{"formula": "Sc5InN6", "sg": "Cmmm", "case": "-1% (100) biaxial strain", "xc": "r2SCAN", "E_strained − E_unstrained [meV atom⁻¹]": 3.483, "average of the two in-plane principal stresses (tension taken as positive) [GPa]": -4.549}